First-principles data

With SCAN, we obtain for the (100) surface of tetragonal SrHfO3 [I4/mcm] (5.8 Å film) an electron affinity χ of 1.5 eV.
Calculations on a (11-20)-oriented CuPt-ordered Ga2PAs surface (3.9 Å thick film) with PBE0@PBE yield an electron affinity χ of 3.1 eV.
Calculations on a sheet of PbHgTe2 [P3m1] (3 layers) with r²SCAN+D3(BJ) (remark: doubtful: the k-mesh, or the interpolation on it, may be too coarse) yield an electron affinity χ of 4.9 eV.
Calculations on a free-standing 2D crystal of Hf1 S4 Zr1 [C2/m] (N = 2 layers) with LDA yield an electron affinity χ of 5.7 eV.